Computed values

r2SCAN run on AlCuPdY₃Mg₃ (P3), neutral palladium antisite on the magnesium site, 27-atom supercell, elemental reference states finished: formation energy = -0.8 eV